Q: What does HSE06 hybrid DFT give for Cu2CdGeTe2S2 (C2, monoclinic)?
A: The formation energy is -0.39 eV per atom.

Q: What does r2SCAN meta-GGA give for Co5Ni (P-62m)?
A: The volume is 10.6 Å³ per atom.